DFT results

harmonic transition-state theory on optB88-vdW//rev-vdW-DF2 predicts that RhCl(PF3)2* dissociation to Rh(PF3)2* + Cl* at the (100) surface of rhodium (remark: the same calculation in rev-vdW-DF2 missed its lab check on barriers; a ligand is bound by another atom than usual; it probably has a faster way to split) has a 300 °C reverse rate constant per site at unit coverages, log10(k/s⁻¹) of 8.4.
r2SCAN+rVV10 predicts that a short-circuited Ru(0001)/wurtzite AlN(0001)/Ru(0001) capacitor (8 cation planes thick, hcp Ru strained to fit the film, abrupt single-domain model, with 1/3 N removed for each outermost cation at its top interface, polarized toward the top interface, planes counted from the interface that the polarization points away from) (remark: not checked against measurements) has a mean net Bader charge on the cations of cation layer 7 of 2.38 e and a mean net Bader charge on the cations of cation layer 8 of 2.09 e.